DFT results

1. one added water molecule (whole or as two hydroxyls) in amorphous Ga-Zn oxide (Ga:Zn = 1:5), mean over sites beside voids, Fermi level at the conduction band minimum, against water vapour: DD-PBE0 (remark: a learned potential made the glass; not checked against measurements, and a related check on crystals missed; without dispersion) formation energy (charge 0, as two hydroxyls) -1.34 eV, formation energy (charge 0, as a whole molecule) -0.59 eV
2. amorphous-phase InGaZnO$_{4}$, Ga atom (neighbours O at 1.81, 1.83, 1.84 and 1.89 Å; nearest metal Zn at 3.09 Å; 2.44 Å from the defect) at interstitial H (charge +1; as a hydroxyl; nearest metals Zn at 2.2 Å, Ga at 2.4 Å, In at 2.7 Å, Ga at 2.8 Å and In at 2.9 Å): HSE06 ΔSCF on r2SCAN geometries (remark: not checked against measurements; a learned potential made the glass; without the cell's charged background, about 0.2 eV higher per unit of positive charge) Ga 2p XPS binding energy shift vs. the mean over Ga atoms in the defect-free film 0.24 eV
3. m-HfO$_{2}$, silicon–magnesium complex (SiHf–MgHf), charge -2, C1 symmetry, local vibrational mode: the highest of 2, mainly a stretch of O-Si: r2SCAN (remark: its lab check passed, but had no case like this) harmonic vibrational wavenumber 910 cm^-1, wavenumber ν̃ in the harmonic approximation (Si-30 replacing Si-28 on the defect's Si site) 899 cm^-1, harmonic vibrational frequency with ¹⁸O substituted for ¹⁶O at an O site 1.64 Å from the defect Si atom 891 cm^-1
4. the aqueous cleavage of the Ti-O bond of Ti(OH)3-OTi(OH)3 (a cluster model of TiO2) by Cl⁻, 3 further explicit waters, etchant at 1 mol/L, a path on which the metal first binds the new group: ωB97M-V/C-PCM//B3LYP-D4 (remark: this method missed its lab check; the metal has fewer neighbors than in many solids, so may react far more easily than its film; the metal may hold too few waters; ωB97M-V's barriers on metals are below measured ones; forms with a further bridge, which can be much lower, were left out) Δ‡G at 25 °C (greatest increase from the reactants or any preceding local minimum) 64.5 kJ mol⁻¹, log10(k$_{Eyring}$/s⁻¹) per bond at 25 °C with 1 mol/L etchant 1.5
5. BCl3 adsorbed on bare α-Al2O3(0001), coverage 0.73 per nm², intact: ωB97M-V//r2SCAN+rVV10 (remark: not checked against measurements; at best metastable, as a reacted form is lower in r2SCAN+rVV10; a bond of the surface opens) adsorption energy (negative if bound) -2.09 eV
6. O(2×1)/Mo(110) with threefold-hollow adsorption at θ_O = 0.5, Si atom (in Cl3Si; bonded to 3 Cl, and to O of the surface) of reacted SiCl4 (split into Cl3Si (on O) and Cl (on Mo)), areal coverage of 0.89 per square nanometer: r2SCAN+rVV10 (remark: other products may be lower) shortest Si–Cl bond length 2.02 Å, longest Si–Cl bond length 2.03 Å, bond length between adsorbate Si and surface O 1.64 Å, vertical distance above the highest heavy atom of the adsorbate-free surface 1.9 Å
7. NiF$_{2}$ surface species on NiSi(010) with Ni and Si in the outermost layer (axis lengths b < a < c): rev-vdW-DF2 (remark: some starts fell apart, so it may be short-lived) closest Ni(ads)–Si(surf) contact 2.28 Å, shortest Ni_ads–Ni_surf distance 2.51 Å, closest F(ads)–Ni(surf) contact 2.16 Å, closest F(ads)–Si(surf) contact 1.73 Å, maximum Ni-F bond length within the adsorbate 1.96 Å
8. non-crystalline SiO$_{2}$ with 4.1 surface OH groups per square nanometer, reaction O-H* + HfI4 → O-HfI3* + HI at a full inhibitor layer of butylphosphonic acid (bound by BuPO3H2 + OH* → PC4H10O3* + H2O; 3.4 per nm²), simulation cell cross-section 1.45 nm²: HSE06-D3(BJ)//r2SCAN+rVV10 (remark: not checked against measurements; an unconfirmed saddle; one patch of a glass that a learned potential made; the slab has a lower form) apparent activation energy relative to the separated reactants 0.77 eV, activation barrier from the adsorbed state 2.80 eV, shift of the transition-state energy by the inhibitor, inhibited less uninhibited surface, each at its best site 1.71 eV
9. SiClI adsorbate on PtSi(011) with Si termination, indexed with axes b < a < c: rev-vdW-DF2 net Bader charge of the adsorbate 0.13 e, ΔΦ (after minus before adsorption) at one adsorbate per 1.58 nm² 0.21 eV, highest-frequency harmonic mode of the adsorbate 480 cm^-1
10. gaseous ZnCl2(NH3), name: amminedichlorozinc: binary-encounter-Bethe (BEB) theory on Hartree-Fock orbitals with an ωB97M-V threshold (remark: not checked against measurements) total cross section for ionization by electron impact at 12 eV 0.492 Å², total cross section for ionization by electron impact at 15 eV 2.24 Å², total cross section for ionization by electron impact at 20 eV 4.91 Å², total cross section for ionization by electron impact at 30 eV 8.57 Å², total cross section for ionization by electron impact at 50 eV 11.6 Å², total cross section for ionization by electron impact at 70 eV 12.3 Å²
11. sinoite (Si$_{2}$ON$_{2}$), interstitial tantalum ($\mathrm{Ta_{i}}$): HSE06 (remark: a lower state may be missing; spin-orbit coupling matters here, and is left out; less sure for a partly filled d or f shell; the host's gap may be too narrow; this method missed its lab check) (+3/+2) thermodynamic transition level above the valence band edge 2.06 eV, (+3/+2) thermodynamic transition level below the conduction band edge 4.54 eV, (0/−1) thermodynamic transition level above the valence band edge 4.42 eV, (0/−1) thermodynamic transition level below the conduction band edge 2.18 eV, (−1/−2) thermodynamic transition level above the valence band edge 5.45 eV, (−1/−2) thermodynamic transition level below the conduction band edge 1.14 eV
12. CuAu-ordered Ga$_{0.5}$Al$_{0.5}$As [P$\bar{4}$m2], substitutional cadmium on the gallium site (CdGa), alloy with an ordered atomic arrangement: HSE06 minimum Cd–As interatomic distance in charge state 0 2.58 Å, cadmium displacement from the lattice site in the 0 charge state 0.01 Å, minimum Cd–As interatomic distance in charge state -1 2.58 Å, cadmium displacement from the lattice site in the -1 charge state 0.01 Å
13. the gas-phase dissociation ZnHI → ZnI + H: ωB97M-V//ωB97X-D3(BJ) (remark: not checked against measurements) BDE(0 K) 3.28 eV
14. free pair of neutral magnesium and krypton atoms, zero of energy at infinitely separated atoms, lowest electronic state obtained: scalar-relativistic LDA (remark: not checked against measurements) V(r = 3 Å) 0.093 eV, V(r = 3.25 Å) 0.006 eV, V(r = 3.5 Å) -0.033 eV, V(r = 3.75 Å) -0.045 eV
15. free pair of neutral oxygen and zirconium atoms, lowest electronic state found, interaction energy divided by the bare nuclear Coulomb repulsion: scalar-relativistic r2SCAN (remark: not checked against measurements; r2SCAN's free Zr atom has a configuration that isn't the lowest in CCSD(T)) screening function Φ(R = 1.4 Å) -0.00120, screening function Φ(R = 1.5 Å) -0.00207
16. third transition state in the aqueous oxidation of the Si-H bond of Si(GeH3)2(OH)-H (a cluster model of SiGe) by peracetic acid, 3 further explicit waters, etchant at 1 mol/L, multistep oxidation; at this point: H-O forms, Si-H breaks, O-O breaks and 3 H transfers: ωB97M-V/SMD//B3LYP-D4 Si(central)–H(leaving) Wiberg index 0.59, central Si atomic charge (IAO) 0.87 e, q$_{IAO}$(leaving H) -0.15 e